Calculated properties

| Crystal | Symmetry | Case | measured | Functional | Result |
|---|---|---|---|---|---|
| ZrAuCu4 | F-43m, No. 216 | -0.8% biaxial strain in the (111) plane | - | PBEsol | average volume per atom 13.4 Å³/atom |
| wurtzite AlN | P63mc | +3% shear strain between [1-100] and [11-20] | unstrained AlN (P63mc): band gap = 6.1 eV (direct) | GLLB-SC | theoretical E_g (direct) 6.537 eV |
| Ba2LaBiO6 | C2/m, No. 12 | -3% uniaxial strain along [010] | unstrained Ba2LaBiO6 (monoclinic double perovskite, C2/m): optical gap = 1.77 eV (powder, diffuse reflectance) | HSE12 | theoretical band-gap energy 4.21 eV |
| ScW2Al4 | I4/mmm, No. 139 | - | - | PBEsol | E_form -0.26 eV per atom |
| Cd2SnPbGe2P2As2 | P1, No. 1 | +1.6% biaxial strain in the (100) plane | - | r2SCAN | lowest Γ-point phonon frequency excluding acoustic modes (imaginary reported as negative) 37.58 cm^-1 |
| Zn3Cd2HgTe6 | P3m1, No. 156 | - | - | PET-MAD-S 1.6 (machine-learned potential) | E_form -0.51 eV per atom |
| MnP-type palladium monosilicide | - | -1.2% uniaxial strain along [001] | - | r2SCAN | average DOS within approximately ±0.2 eV of the Fermi level 0.264 states/eV per atom; energy difference ΔE with respect to the unstrained lattice 0.882 meV per atom; uniaxial stress σ (positive in tension) -1.549 GPa |
| gadolinium disilicate | C2/m, No. 12 | -0.75% biaxial strain in the (100) plane | - | HSE06 | magnetic moment per atom 1.27 μB per atom |